[r²SCAN+rVV10] Mo₂CrIr₅ (Amm2, No. 38), neutral point defect Cr_Mo (next to 2 Cr, 8 Ir and 2 Mo), 32 atoms per supercell: density of states within about 0.4 eV of the Fermi energy = 0.672 states/eV per atom
[r2SCAN] Au2Ag (I4/mmm), Li substituting for Ag, 1 in 9: density of states within about 0.4 eV of the Fermi energy = 0.263 states/eV per atom